DFT results

optB88-vdW//rev-vdW-DF2 run on PtSi(011) (Si termination, axes b < a < c) with a CN adlayer, A = 1.58 nm² (remark: not checked against measurements; the surface itself rearranges; at best metastable in rev-vdW-DF2; a forced packing, past saturation) finished: adlayer formation energy per adsorbate at 10.8 nm⁻², from CH4(g), NH3(g) and H2(g) = 2.94 eV
PBEsol run on hydroxylated β-Ga2O3(010) slab carrying 5.8 bridging and 5.8 terminal OH groups per square nanometer, band of the O-H stretch of hydrogen-bonded OH bonded to Ga (2 modes per cell), simulation cell of 1.4 nm² (remark: not checked against measurements; rough, from few k-points) finished: in-plane IR intensity per cell (x + y) = 2000 km/mol